First-principles data

Si(nPr)Cl3 adsorbed on 4H-SiC(0001), with one OH on each top Si atom, molecular adsorption, coverage 1.02 nm⁻²; r2SCAN+rVV10 (remark: an idealized termination); adsorption-induced deformation energy of the surface: 0.01 eV; E(adsorbate in adsorbed geometry) − E(relaxed free adsorbate): 0.02 eV; ΔE_int of the deformed adsorbate and slab: -0.56 eV; nonlocal correlation contribution to the adsorption energy (dispersion): -0.41 eV
N2O adsorbed on the clean α-Al2O3(0001) surface, molecular adsorption, coverage 0.73 nm⁻²; r2SCAN+rVV10; adsorption-induced deformation energy of the surface: 0.12 eV; E(adsorbate in adsorbed geometry) − E(relaxed free adsorbate): 0.03 eV; ΔE_int of the deformed adsorbate and slab: -0.85 eV; nonlocal correlation contribution to the adsorption energy (dispersion): -0.16 eV; change in zero-point energy upon adsorption: 0.03 eV; highest harmonic ν̃ of the adsorbate: 2382 cm-1